| Crystal | Symmetry | Method | Atomic volume [Å³/atom] |
|---|---|---|---|
| tetragonal Co-Cu-Sn compound Co2CuSn | I4/mmm, no. 139 | DFT-r2SCAN | 13.3 |